Computed values

Task: estimate the DFT-r2SCAN result for hexagonal BaTiS3 [P63/mmc].
Answer: imaginary part of the dielectric constant due to interband transitions at 3 eV 4.3 and imaginary part of the dielectric constant due to interband transitions at 5 eV 4.7

Q: What does DFT-r2SCAN give for intermetallic SrMg₂RhZn [P4/mmm] (remark: metallic, and in good metals electrons carry most of the heat)?
A: The ratio of bulk to shear moduli (K/G) is 3.16, the longitudinal sound velocity is 4.25 km s⁻¹, the shear wave velocity is 2.01 km s⁻¹, the average sound velocity is 2.26 km s⁻¹, the θ_Debye is 232 K and the minimum lattice thermal conductivity is 0.55 W/m·K.

Task: estimate the DFT-r2SCAN result for intermetallic Pt₃Ag₂ [Cm].
Answer: DOS at the Fermi level (SOC included) 0.79 per eV per atom

Q: What does DFT-r2SCAN give for intermetallic La₆Rh₃Zn [P2₁/m]?
A: The ΔE_f is -0.56 eV per atom.